Simulation summary

formula	space group	case	method	remark	quadrupole coupling eQVzz/h of ⁹¹Zr [MHz]
monoclinic ZrO2	P21/c	Pt on Zr's site, charge +2, spin 1, about C1 symmetry, nucleus: Zr with 7 O at 2.06 to 2.26 Å, 4.33 Å from the atom with the most spin	PBEsol on HSE06 geometries	not checked against measurements; a lower, rearranged state exists	-28.0